Calculated properties

Formula; System; Method; Remark; Mean lateral stress at the highest normal stress, tension positive [GPa]
a perfect crystal of fcc Cu; pulled normal to (551) at 0 K with the lateral lattice held and no shear, in its smallest cell, which allows no slip; r²SCAN; -; 15.5
Σ5 symmetric tilt grain boundary in fcc Ir with boundary plane (210) and tilt axis [001]; T = 0 K, tension ⊥ GB, fixed transverse cell, 30-site bicrystal, min. width 3.9 Å, GB–GB distance 13 Å, E_cut = 450 eV; r²SCAN; "less sure, as a step didn't converge; a rearranged structure's, as it gave way in part first, so it may depend much on the loading steps"; 17.5